DFT results

compound; system; method; remark; stable charge with the Fermi level at the VBM of 4H-SiC [e]; stable charge with the Fermi level at the CBM of 4H-SiC [e]
B on C's site with added H near the interface of SiO2 on the polar faces of 4H-SiC; 1.3 Å into the 4H-SiC from interface 1, the Si face, (0001), of 4H-SiC against SiO2; HISS; "one site in one model; shallow levels aren't counted; its depth differs with its charge"; 1; 0.00